First-principles data

When near-interface O vacancy in Si4O5N2/Si(001) (layer: amorphous Si4O5N2, distance from interface 1: 4.3 Å, bonded atoms: 2 Si) is calculated with TASK (remark: one site in one model; one charge is only metastable; the same calculation in HSE06 missed its lab check), the transition level above valence band of Si (+2/+1) is -0.52 eV, the transition level above valence band of Si (+2/0) is -1.58 eV and the transition level above valence band of Si (+1/0) is -2.64 eV.

We ran r2SCAN on interstitial H near the interface of SiO2 on Si(001) (model 2) (0.4 Å into the Si from interface 2, bonded to 2 Si at charge +1, bonded to 1 Si at charge -1) (remark: one site in one model; a metastable level in HSE06; its depth differs with its charge; the same calculation in HSE06 missed its lab check) and found that its transition level above valence band of Si (+1/0) is 0.61 eV.

When silicon dangling bond with two Si neighbors and one O neighbor, near the interface of a HfO2/SiO2 bilayer on Si(001) (0.6 Å inside the Si from interface 1, where its top (001) surface meets SiO2) is calculated with r2SCAN (remark: one site in one model; the same calculation in HSE06 failed its lab check), the transition level above valence band of Si (+1/0) is 0.11 eV.